Computed values

[PBEsol + harmonic transition-state theory on rescaled r²SCAN geometries and vibrations] TaN in P6̄2m, H interstitial migration, no tunneling, in the fastest direction, along [001], under 1 bar of H2, as if the solution stayed dilute and no compound formed (remark: not checked against measurements): log₁₀ of the permeability Φ (atoms m⁻¹ s⁻¹) at 100 °C = -21.8, log₁₀ of the permeability Φ (atoms m⁻¹ s⁻¹) at 400 °C = -3.4, log₁₀ of the permeability Φ (atoms m⁻¹ s⁻¹) at 800 °C = 5.1
[r²SCAN+rVV10 + harmonic transition-state theory on rescaled r²SCAN geometries and vibrations] AuAl₂ in Fm3̄m, N interstitial migration, under 1 bar each of NH3 and H2, as if the solution stayed dilute and no compound formed (remark: not checked against measurements): log₁₀ of the permeability Φ (atoms m⁻¹ s⁻¹) at 100 °C = -7.5, log₁₀ of the permeability Φ (atoms m⁻¹ s⁻¹) at 400 °C = 6.6, log₁₀ of the permeability Φ (atoms m⁻¹ s⁻¹) at 800 °C = 13.3
[PBEsol + harmonic transition-state theory on rescaled r²SCAN geometries and vibrations] Cu in Fm3̄m, I interstitial migration, at rest I takes a site of Cu and pushes that atom out, under 1 bar of I2, as if the solution stayed dilute and no compound formed (remark: not checked against measurements; the small cell strains the interstitial, raising its energy; the small cell strains the saddle, raising its energy): log₁₀ of the permeability Φ (atoms m⁻¹ s⁻¹) at 100 °C = -76.2, log₁₀ of the permeability Φ (atoms m⁻¹ s⁻¹) at 400 °C = -34.2, log₁₀ of the permeability Φ (atoms m⁻¹ s⁻¹) at 800 °C = -14.7
[r²SCAN+rVV10 + harmonic transition-state theory on rescaled r²SCAN geometries and vibrations] Al in Fm3̄m, B interstitial migration, under 1 bar each of B2H6 and H2, as if the solution stayed dilute and no compound formed (remark: the same calculation in r2SCAN missed its lab check on diffusivities; beyond the dilute limit, so only a formal value): log₁₀ of the permeability Φ (atoms m⁻¹ s⁻¹) at 800 °C = 17.1
[r²SCAN + harmonic transition-state theory] Ni₃Al in Pm3̄m, Cl interstitial migration, under 1 bar each of HCl and H2, as if the solution stayed dilute and no compound formed (remark: not checked against measurements; run without spin, though r2SCAN would give the crystal moments; the small cell strains the interstitial, raising its energy; the small cell strains the saddle, raising its energy): log₁₀ of the permeability Φ (atoms m⁻¹ s⁻¹) at 100 °C = -67.5, log₁₀ of the permeability Φ (atoms m⁻¹ s⁻¹) at 400 °C = -29.8, log₁₀ of the permeability Φ (atoms m⁻¹ s⁻¹) at 800 °C = -12.2
[RPBE + harmonic transition-state theory on rescaled r²SCAN geometries and vibrations] TiAl3 in I4/mmm, B migration by the interstitial mechanism, in the fastest direction, within the (001) plane, under 1 bar each of B2H6 and H2, as if the solution stayed dilute and no compound formed (remark: not checked against measurements): log₁₀ of the permeability Φ (atoms m⁻¹ s⁻¹) at 100 °C = -1.6
[PBEsol + harmonic transition-state theory on rescaled r²SCAN geometries and vibrations] Mo in Im3̄m, Ar interstitial migration, under 1 bar of Ar, as if the solution stayed dilute and no compound formed (remark: not checked against measurements): log₁₀ of the permeability Φ (atoms m⁻¹ s⁻¹) at 100 °C = -152.4, log₁₀ of the permeability Φ (atoms m⁻¹ s⁻¹) at 400 °C = -77.8, log₁₀ of the permeability Φ (atoms m⁻¹ s⁻¹) at 800 °C = -43.1
[PBEsol + harmonic transition-state theory on rescaled r²SCAN geometries and vibrations] RuAl in Pm3̄m, Ar interstitial migration, under 1 bar of Ar, as if the solution stayed dilute and no compound formed (remark: not checked against measurements; the small cell strains the interstitial, raising its energy; the small cell strains the saddle, raising its energy; the barrier differs much at the rougher settings that chose the path; rough, as the barrier is comparable to kT): log₁₀ of the permeability Φ (atoms m⁻¹ s⁻¹) at 100 °C = -138.2, log₁₀ of the permeability Φ (atoms m⁻¹ s⁻¹) at 400 °C = -69.7, log₁₀ of the permeability Φ (atoms m⁻¹ s⁻¹) at 800 °C = -37.9
[RPBE + harmonic transition-state theory on rescaled r²SCAN geometries and vibrations] OsAl in Pm3̄m, N interstitial migration, under 1 bar of N2, as if the solution stayed dilute and no compound formed (remark: not checked against measurements): log₁₀ of the permeability Φ (atoms m⁻¹ s⁻¹) at 100 °C = -23.2, log₁₀ of the permeability Φ (atoms m⁻¹ s⁻¹) at 400 °C = -4.6, log₁₀ of the permeability Φ (atoms m⁻¹ s⁻¹) at 800 °C = 4.1
[r²SCAN + harmonic transition-state theory] HfN in Fm-3m, H migration by the interstitial mechanism, no tunneling, under 1 bar of H2, as if the solution stayed dilute and no compound formed (remark: not checked against measurements): log₁₀ of the permeability Φ (atoms m⁻¹ s⁻¹) at 100 °C = -20.4, log₁₀ of the permeability Φ (atoms m⁻¹ s⁻¹) at 400 °C = -2.7, log₁₀ of the permeability Φ (atoms m⁻¹ s⁻¹) at 800 °C = 5.5
[RPBE + harmonic transition-state theory on rescaled r²SCAN geometries and vibrations] IrAl in Pm3̄m, N interstitial migration, under 1 bar of N2, as if the solution stayed dilute and no compound formed (remark: not checked against measurements; the real crystal is probably full of vacancies, unlike this ideal one): log₁₀ of the permeability Φ (atoms m⁻¹ s⁻¹) at 100 °C = -33.6, log₁₀ of the permeability Φ (atoms m⁻¹ s⁻¹) at 400 °C = -10.4, log₁₀ of the permeability Φ (atoms m⁻¹ s⁻¹) at 800 °C = 0.4
[r²SCAN+rVV10 + harmonic transition-state theory on rescaled r²SCAN geometries and vibrations] W in Im3̄m, P interstitial migration, under 1 bar of P2, as if the solution stayed dilute and no compound formed (remark: not checked against measurements; the barrier differs much at the rougher settings that chose the path): log₁₀ of the permeability Φ (atoms m⁻¹ s⁻¹) at 100 °C = -53.7, log₁₀ of the permeability Φ (atoms m⁻¹ s⁻¹) at 400 °C = -22.3, log₁₀ of the permeability Φ (atoms m⁻¹ s⁻¹) at 800 °C = -7.7
[r²SCAN+rVV10 + harmonic transition-state theory on rescaled r²SCAN geometries and vibrations] Ta in Im3̄m, O interstitial migration, under 1 bar of O2, as if the solution stayed dilute and no compound formed (remark: the same calculation in r2SCAN missed its lab check on diffusivities; beyond the dilute limit, so only a formal value): log₁₀ of the permeability Φ (atoms m⁻¹ s⁻¹) at 100 °C = 60.9, log₁₀ of the permeability Φ (atoms m⁻¹ s⁻¹) at 400 °C = 41.7, log₁₀ of the permeability Φ (atoms m⁻¹ s⁻¹) at 800 °C = 32.8
[r²SCAN+rVV10 + harmonic transition-state theory on rescaled r²SCAN geometries and vibrations] Ru in P63/mmc, C migration by the interstitial mechanism, in the fastest direction, along [001], under 1 bar each of CH4 and H2, as if the solution stayed dilute and no compound formed (remark: the same calculation in r2SCAN missed its lab check on diffusivities): log₁₀ of the permeability Φ (atoms m⁻¹ s⁻¹) at 100 °C = -26.2, log₁₀ of the permeability Φ (atoms m⁻¹ s⁻¹) at 400 °C = -2.1, log₁₀ of the permeability Φ (atoms m⁻¹ s⁻¹) at 800 °C = 9.3
[r²SCAN+rVV10 + harmonic transition-state theory on rescaled r²SCAN geometries and vibrations] IrSi in Pnma, O migration by the interstitial mechanism, in the fastest direction, along [010], under 1 bar of O2, as if the solution stayed dilute and no compound formed (remark: not checked against measurements; one hop wasn't confirmed by a DFT saddle, so a barrier may be higher): log₁₀ of the permeability Φ (atoms m⁻¹ s⁻¹) at 100 °C = 12.3, log₁₀ of the permeability Φ (atoms m⁻¹ s⁻¹) at 400 °C = 14.5, log₁₀ of the permeability Φ (atoms m⁻¹ s⁻¹) at 800 °C = 15.6
[RPBE + harmonic transition-state theory on rescaled r²SCAN geometries and vibrations] CuAl₂ in I4/mcm, N interstitial migration, in the fastest direction, along [001], under 1 bar of N2, as if the solution stayed dilute and no compound formed (remark: not checked against measurements; beyond the dilute limit, so only a formal value): log₁₀ of the permeability Φ (atoms m⁻¹ s⁻¹) at 100 °C = 8.5, log₁₀ of the permeability Φ (atoms m⁻¹ s⁻¹) at 400 °C = 12.8, log₁₀ of the permeability Φ (atoms m⁻¹ s⁻¹) at 800 °C = 14.8
[RPBE + harmonic transition-state theory on rescaled r²SCAN geometries and vibrations] PtAl2 in Fm-3m, H migration by the interstitial mechanism, no tunneling, under 1 bar of H2, as if the solution stayed dilute and no compound formed (remark: not checked against measurements; the saddle has a very soft mode, so its vibrations are rough): log₁₀ of the permeability Φ (atoms m⁻¹ s⁻¹) at 100 °C = 6.3, log₁₀ of the permeability Φ (atoms m⁻¹ s⁻¹) at 400 °C = 12.3, log₁₀ of the permeability Φ (atoms m⁻¹ s⁻¹) at 800 °C = 15.2
[r²SCAN + harmonic transition-state theory on rescaled RPBE geometries and vibrations] Fe in Im3̄m, N interstitial migration, ferromagnetic, under 1 bar each of NH3 and H2, as if the solution stayed dilute and no compound formed (remark: the same calculation in RPBE missed its lab check on diffusivities; this functional tends to overestimate metals' moments; beyond the dilute limit, so only a formal value): log₁₀ of the permeability Φ (atoms m⁻¹ s⁻¹) at 400 °C = 13.9, log₁₀ of the permeability Φ (atoms m⁻¹ s⁻¹) at 800 °C = 17.8
[RPBE + harmonic transition-state theory on rescaled r²SCAN geometries and vibrations] TiSi2 in Fddd, Br migration by the interstitial mechanism, at rest Br takes a site of Si and pushes that atom out, with a the shortest axis and c the longest, in the fastest direction, along [001], under 1 bar each of HBr and H2, as if the solution stayed dilute and no compound formed (remark: not checked against measurements; the small cell strains the saddle, raising its energy): log₁₀ of the permeability Φ (atoms m⁻¹ s⁻¹) at 100 °C = -76.3, log₁₀ of the permeability Φ (atoms m⁻¹ s⁻¹) at 400 °C = -34.8, log₁₀ of the permeability Φ (atoms m⁻¹ s⁻¹) at 800 °C = -15.5
[r²SCAN+rVV10 + harmonic transition-state theory on rescaled r²SCAN geometries and vibrations] Ir in Fm-3m, He migration by the interstitial mechanism, under 1 bar of He, as if the solution stayed dilute and no compound formed (remark: not checked against measurements): log₁₀ of the permeability Φ (atoms m⁻¹ s⁻¹) at 100 °C = -76.9, log₁₀ of the permeability Φ (atoms m⁻¹ s⁻¹) at 400 °C = -35.3, log₁₀ of the permeability Φ (atoms m⁻¹ s⁻¹) at 800 °C = -16.1
[PBEsol + harmonic transition-state theory on rescaled r²SCAN geometries and vibrations] NiSi in Pnma, P interstitial migration, at rest P takes a site of Ni and pushes that atom out, in the fastest direction, along [010], under 1 bar of P2, as if the solution stayed dilute and no compound formed (remark: not checked against measurements; one saddle of the network is mostly a move of host atoms, with an assumed prefactor; reaching this path from the most stable site may cost more): log₁₀ of the permeability Φ (atoms m⁻¹ s⁻¹) at 100 °C = -22.1, log₁₀ of the permeability Φ (atoms m⁻¹ s⁻¹) at 400 °C = -4.7, log₁₀ of the permeability Φ (atoms m⁻¹ s⁻¹) at 800 °C = 3.5
[RPBE + harmonic transition-state theory on rescaled r²SCAN geometries and vibrations] Pd₂Si in P6̄2m, F interstitial migration, in the fastest direction, along [001], under 1 bar of F2, as if the solution stayed dilute and no compound formed (remark: not checked against measurements; beyond the dilute limit, so only a formal value): log₁₀ of the permeability Φ (atoms m⁻¹ s⁻¹) at 100 °C = 11.6, log₁₀ of the permeability Φ (atoms m⁻¹ s⁻¹) at 400 °C = 14.5, log₁₀ of the permeability Φ (atoms m⁻¹ s⁻¹) at 800 °C = 16.0
[r²SCAN+rVV10 + harmonic transition-state theory on rescaled r²SCAN geometries and vibrations] Mo3Al in Pm-3n, Cl migration by the interstitial mechanism, under 1 bar of Cl2, as if the solution stayed dilute and no compound formed (remark: not checked against measurements): log₁₀ of the permeability Φ (atoms m⁻¹ s⁻¹) at 100 °C = -72.2, log₁₀ of the permeability Φ (atoms m⁻¹ s⁻¹) at 400 °C = -32.2, log₁₀ of the permeability Φ (atoms m⁻¹ s⁻¹) at 800 °C = -13.6
[PBEsol + harmonic transition-state theory on rescaled r²SCAN geometries and vibrations] IrO₂ in P4₂/mnm, F interstitial migration, in the fastest direction, along [001], under 1 bar of F2, as if the solution stayed dilute and no compound formed (remark: not checked against measurements): log₁₀ of the permeability Φ (atoms m⁻¹ s⁻¹) at 100 °C = -11.1, log₁₀ of the permeability Φ (atoms m⁻¹ s⁻¹) at 400 °C = 2.0, log₁₀ of the permeability Φ (atoms m⁻¹ s⁻¹) at 800 °C = 8.2